DFT results

* amorphous InGaZnO₄ cooled from the melt at 270 K/ps, H atom (neighbours Zn at 1.83 Å (which has 5 O), Ga at 2.04 Å (4 O); nearest O at 2.30 and 2.33 Å) with the most spin in its sphere at interstitial H (charge 0; as H on metal; nearest metals Zn at 1.8 Å, Ga at 2.0 Å, Zn at 2.7 Å, In at 3.1 Å and Ga at 3.1 Å): HSE06 on r²SCAN geometries (remark: a learned potential made the glass; the structure isn't a minimum in HSE06; this form is never the stable one in HSE06) one-third of the trace of the ¹H hyperfine tensor 1072 MHz, principal value of A(¹H) with the smallest magnitude 1066 MHz, ¹H A-tensor principal value (middle by absolute value) 1073 MHz, largest-magnitude principal value of the ¹H hyperfine tensor 1077 MHz